{"formula": "C14 Co2Ta", "case": "Mo-for-Ta substitution, 1 in 12", "xc": "DFT (PBEsol)", "density of states within about 0.4 eV of the Fermi level [states/eV per atom]": 1.429, "net spin moment of the cell [μB]": 0.000, "largest spin moment on one atom [μB]": 0.000}
{"formula": "IrIn2O6", "sg": "P42/mnm", "xc": "DFT (PBEsol)", "density of states within about 0.4 eV of the Fermi level [states/eV per atom]": 0.504, "spin polarisation near the Fermi level [%]": 3.25, "largest spin moment on one atom [μB]": 0.094}
{"formula": "Cu2HgSnSe3Te", "sg": "Cm", "case": "neutral Sn-on-Hg antisite, 32-atom cell", "xc": "r2SCAN meta-GGA", "density of states within about 0.4 eV of the Fermi level [states/eV per atom]": 0.115}
{"formula": "InAlAs2", "sg": "Amm2", "case": "Pb substituting for In (8-fold site), 1 in 12", "xc": "HSE06 hybrid DFT", "density of states within about 0.4 eV of the Fermi level [states/eV per atom]": 0.249}
{"formula": "TbIrSi3", "sg": "I4mm", "xc": "BEEF-vdW", "density of states within about 0.4 eV of the Fermi level [states/eV per atom]": 0.994, "spin polarisation near the Fermi level [%]": -73.52, "largest spin moment on one atom [μB]": 5.606}
{"formula": "TiWRh3Co3 intermetallic", "sg": "P-4m2", "xc": "r2SCAN meta-GGA", "density of states within about 0.4 eV of the Fermi level [states/eV per atom]": 0.728}
{"formula": "Ti2Pd3Ag intermetallic", "sg": "P4mm", "xc": "rSCAN", "density of states within about 0.4 eV of the Fermi level [states/eV per atom]": 0.504}
{"formula": "Sn4Si3Ge5", "sg": "Cm", "case": "Ga-for-Sn substitution (site 2 of 4), 25% Ga", "xc": "LAK", "density of states within about 0.4 eV of the Fermi level [states/eV per atom]": 0.191}
{"formula": "MnCo2Al", "sg": "Fm-3m", "case": "Rh substituting for Co, 1 in 16", "xc": "r2SCAN meta-GGA", "density of states within about 0.4 eV of the Fermi level [states/eV per atom]": 0.715, "spin polarisation near the Fermi level [%]": 23.01, "net spin moment of the cell [μB]": 33.29, "largest spin moment on one atom [μB]": 2.987}
{"formula": "titanium chromium phosphide (TiCrP)", "sg": "P-62m", "xc": "LDA (VWN)", "density of states within about 0.4 eV of the Fermi level [states/eV per atom]": 0.613}
{"formula": "ordered Hf0.5Ti0.5NiGe2", "sg": "P4mm", "case": "vanadium-for-Hf substitution, 1 in 4", "xc": "HISS", "density of states within about 0.4 eV of the Fermi level [states/eV per atom]": 0.453}
{"formula": "1T-PtSe2", "sg": "P-3m1", "case": "Li-for-Pt substitution, 1 in 9", "xc": "HSE06 hybrid DFT", "density of states within about 0.4 eV of the Fermi level [states/eV per atom]": 0.235}
{"formula": "palladium silver telluride (Pd5Ag2Te)", "sg": "I4mm", "case": "neutral Ag vacancy, 32-atom cell", "xc": "r2SCAN+D3(BJ)", "density of states within about 0.4 eV of the Fermi level [states/eV per atom]": 0.436}
{"formula": "Ag3Zn4Al2", "sg": "C2/m", "xc": "r2SCAN meta-GGA", "density of states within about 0.4 eV of the Fermi level [states/eV per atom]": 0.264}
{"formula": "δ-Ni2Al3", "sg": "P-3m1", "case": "Pb-for-Al substitution (11-fold site), 1 in 18", "xc": "DFT-LDA", "density of states within about 0.4 eV of the Fermi level [states/eV per atom]": 0.278}
{"formula": "yttrium gallium oxide (Y3GaO)", "sg": "Cmcm", "case": "Cd-for-Ga substitution, 1 in 6", "xc": "r2SCAN-L", "density of states within about 0.4 eV of the Fermi level [states/eV per atom]": 0.707}
{"formula": "Y2Ge", "sg": "P31m", "case": "neutral Ge vacancy (site 2 of 2), 27-atom cell", "xc": "r2SCAN+SOC", "density of states within about 0.4 eV of the Fermi level [states/eV per atom]": 1.147}
{"formula": "zirconium carbide (Zr6C5)", "sg": "C2/m", "xc": "mBEEF", "density of states within about 0.4 eV of the Fermi level [states/eV per atom]": 0.254}
{"formula": "LaIrAl3", "sg": "I4mm", "case": "Gd substituting for La, 1 in 5", "xc": "HSE06 hybrid DFT", "density of states within about 0.4 eV of the Fermi level [states/eV per atom]": 0.484, "spin polarisation near the Fermi level [%]": 0.68, "net spin moment of the cell [μB]": 7.361, "largest spin moment on one atom [μB]": 7.158}
{"formula": "molybdenum platinum germanide (MoPt2Ge3)", "sg": "Pmc21", "xc": "HSE06 hybrid DFT", "density of states within about 0.4 eV of the Fermi level [states/eV per atom]": 0.181}
{"formula": "V2HfTa2C5", "sg": "R3m", "case": "Si substituting for C (next to 3 Hf and 3 Ta), 1 in 20", "xc": "r2SCAN+SOC", "density of states within about 0.4 eV of the Fermi level [states/eV per atom]": 0.342}
{"formula": "bcc Fe", "case": "substitutional Pd, 6.25% Pd", "xc": "OFR2", "density of states within about 0.4 eV of the Fermi level [states/eV per atom]": 0.908, "spin polarisation near the Fermi level [%]": -14.34, "net spin moment of the cell [μB]": 38.43, "largest spin moment on one atom [μB]": 2.624}
{"formula": "La5Ga2", "sg": "Ibam", "xc": "HSE03", "density of states within about 0.4 eV of the Fermi level [states/eV per atom]": 0.914}
{"formula": "strontium zirconium iron oxide (Sr3ZrFe2O9)", "sg": "P-3m1", "case": "Rh-for-Fe substitution, 1 in 6", "xc": "DFT (PBEsol)", "density of states within about 0.4 eV of the Fermi level [states/eV per atom]": 0.282, "spin polarisation near the Fermi level [%]": -26.15, "net spin moment of the cell [μB]": 14.98, "largest spin moment on one atom [μB]": 2.858}
{"formula": "SbAsP6", "sg": "Pm", "xc": "HSE06+D3(BJ)", "density of states within about 0.4 eV of the Fermi level [states/eV per atom]": 0.137}
{"formula": "Ca3Mg3Pd5AuGa6", "sg": "P31m", "case": "middle pair", "xc": "r2SCAN meta-GGA", "density of states within about 0.4 eV of the Fermi level [states/eV per atom]": 0.380}
{"formula": "IrRhIn2 intermetallic", "sg": "P4/mmm", "case": "Ag-for-Rh substitution, 1 in 8", "xc": "r2SCAN+SOC", "density of states within about 0.4 eV of the Fermi level [states/eV per atom]": 0.422}
{"formula": "MgTi2O4", "sg": "Fd-3m", "xc": "r2SCAN meta-GGA", "density of states within about 0.4 eV of the Fermi level [states/eV per atom]": 0.591}
{"formula": "paramontroseite VO2", "case": "Sn-for-vanadium substitution, 1 in 8", "xc": "WC", "density of states within about 0.4 eV of the Fermi level [states/eV per atom]": 0.490, "spin polarisation near the Fermi level [%]": 95.59, "net spin moment of the cell [μB]": 7, "largest spin moment on one atom [μB]": 1.107}
{"formula": "VTi3GeSi7", "sg": "P2", "case": "neutral Si vacancy (site 6 of 7), 36-atom cell", "xc": "MS-PBEl", "density of states within about 0.4 eV of the Fermi level [states/eV per atom]": 0.409}
{"formula": "scandium manganese iron carbide (ScMnFe2C)", "sg": "P4/mmm", "case": "B-for-C substitution, 1 in 8", "xc": "HSEsol", "density of states within about 0.4 eV of the Fermi level [states/eV per atom]": 0.363, "spin polarisation near the Fermi level [%]": -16.84, "net spin moment of the cell [μB]": 32.83, "largest spin moment on one atom [μB]": 3.097}
{"formula": "strontium nickel germanide (SrNi2Ge)", "sg": "P63/mmc", "case": "Pd-for-Ni substitution, 1 in 16", "xc": "HSE12s", "density of states within about 0.4 eV of the Fermi level [states/eV per atom]": 0.436}